DFT results

[r2SCAN+rVV10] H/Si(100)-(2×1) with H-Si-Si-H dimers, etch step (*Si)2(*SiH)SiF + HF(g) + H2O(g) → (*Si)(*SiH)SiF2 + *SiH + H2O(g) (HF breaking the Si-Si back bond, with H2O as the proton's relay; biaxially strained by -2%), periodic slab with a lateral area of 1.14 nm² (remark: the saddle covers only a later part of the step): lower bound on the magnitude of the TS imaginary frequency = 290 cm⁻¹
[r2SCAN+rVV10] bare C54-TiSi2(001), reaction C3H9Si* + H2 → C3H10Si + H* at a full inhibitor layer of (dimethylamino)trimethylsilane (bound by SiMe3(NMe2) → SiC3H9* + C2H6N*; 1.3 per nm²), 1.57 nm² cell (remark: the slab has a lower form): TS imaginary frequency (lower bound) = 860 cm⁻¹, ΔZPE‡ relative to the separated reactants = 0.04 eV
[r2SCAN+rVV10] clean InP(110) slab, reaction Ga(CH3)3(g) → Ga(CH3)2* + CH3* (dissociative adsorption; Ga(CH3)2 goes to the P atom and CH3 to the In atom) at two bonded surface atoms (bare In and bare P), periodic cell with a 1.47 nm² cross section (remark: so low a frequency is only rough): lower bound on the magnitude of the TS imaginary frequency = 23 cm⁻¹
[r2SCAN+rVV10] amorphous Si3N4 with 4.3 NH2 and 4.3 NH per 100 Å² of surface, reaction C5H9O2* + H* → C4H10 + CO2* at a full inhibitor layer of pivalic acid (bound by tBuCOOH + NH2* → C5H9O2* + NH3; 3.4 per nm²), lateral cell area: 1.16 nm² (remark: an unconfirmed saddle; one patch of a glass that a learned potential made; the saddle may be that of another motion; the slab has a lower form): TS imaginary frequency (lower bound) = 1650 cm⁻¹
[r2SCAN+rVV10] SiO2(101) surface in the α-cristobalite phase with a silanol number of 4.9 OH/nm² (single silanols), etch step (*NH)2(*O)SiF + HCl(g) → (*NH)2SiClF + *OH (HCl breaking the Si-O back bond; NH in place of two of the site's O neighbours), periodic slab with a lateral area of 1.63 nm² (remark: so low a frequency is only rough): lower bound on the magnitude of the TS imaginary frequency = 177 cm⁻¹
[r2SCAN+rVV10] amorphous Al2O3 with 7.2×10¹⁴ OH/cm², reaction O-H* + MoCp2H2 → O-MoH(C5H5)2* + H2 (MoCp2H2 = bis(cyclopentadienyl)dihydridomolybdenum), lateral cell area: 1.11 nm² (remark: one patch of a glass that a learned potential made; the slab has a lower form): TS imaginary frequency (lower bound) = 1057 cm⁻¹
[r2SCAN+rVV10] amorphous HfO2 with 6.7 OH per nm², reaction C6H11* + H2 → C6H12 + H* at a full inhibitor layer of 3-hexyne (bound by hexyne + H* → C6H11*; 2.5 per nm²), 1.19 nm² cell (remark: one patch of a glass that a learned potential made): TS imaginary frequency (lower bound) = 854 cm⁻¹
[r2SCAN+rVV10] Ge(111), with one H on each top Ge atom, etch step (*Ge)3GeH + HF(g) + H2O(g) → (*Ge)3GeF + H2(g) + H2O(g) (HF replacing H, with H2O as the proton's relay), 1.25 nm² cell: lower bound on the magnitude of the TS imaginary frequency = 720 cm⁻¹
[r2SCAN+rVV10] adsorbate-free InN(10-10), reaction Ge (adatom) + In (top layer) → Ge (top layer) + In (adatom) (an adatom's exchange into the top layer), 1.61 nm² slab cell: lower bound on ν_imag at the transition state = 55 cm⁻¹
[r2SCAN+rVV10] clean GaN(10-10) surface, etch step (*N)2(*NCl)GaCl → the surface without it + GaCl(g) (GaCl leaving; once the site has reacted with 1 Cl2), periodic slab with a lateral area of 0.99 nm² (remark: it's only for a move to another site; the saddle may be that of another motion; so low a frequency is only rough): lower bound on the magnitude of the TS imaginary frequency = 13 cm⁻¹
[r2SCAN+rVV10] amorphous WO3 with 4.1 OH per nm² (a model of tungsten's native oxide), reaction Ru(acac)2(CO)2 → Ru(acac)(CO)2* + acac* (Ru(acac)2(CO)2 = bis(acetylacetonato)dicarbonylruthenium), 1.46 nm² cell (remark: one patch of a glass that a learned potential made): TS imaginary frequency (lower bound) = 70 cm⁻¹
[r2SCAN+rVV10] Si0.5Ge0.5(100) (2×1) reconstruction with one H on each atom of the dimers, etch step (*Ge)(*GeH)(*Si)SiH + H2O(g) + H2O(g) → (*Ge)(*GeH)(*Si)Si(OH) + H2(g) + H2O(g) (H2O replacing H, with a second H2O as the proton's relay), initial first coordination shell of one Si: H, Si, Ge and Ge at 1.49, 2.36, 2.40 and 2.45 Å respectively, in-plane cell area 1.22 nm² (remark: one random arrangement of the alloy): minimum possible magnitude of the TS imaginary frequency = 603 cm⁻¹